r²SCAN run on Ti4CoAl3(010) surface (Cm, no. 8), 4.5 Å film finished: work function = 3.51 eV
HSE run on TaNb2Mo3(010) surface (Amm2, no. 38), 9.6 Å film finished: work function = 3.66 eV
GGA-PBEsol run on Ti5TaCo6(010) surface (Cmmm, no. 65), 12.5 Å film finished: work function = 4.16 eV
GGA-PBEsol run on Ca4LaSe5, (001) film, about 15 Å thick ({100} on the underlying cubic axes) finished: work function = 2.83 eV
r²SCAN+rVV10+SOC run on AuCuSi (F-43m), (110) surface, 6.1 Å film finished: work function = 4.76 eV
r²SCAN run on PrCo2Si2(100) surface (I4/mmm, no. 139), 3.9 Å film finished: work function = 4.06 eV
r²SCAN run on SrMgZn2Ge2, (11-20) film, about 9 Å thick (on the ordered crystal's own axes), with In for the outermost Zn finished: work function = 3.94 eV
LDA run on CrB-type MnB(100) surface, 8.7 Å film finished: work function = 4.66 eV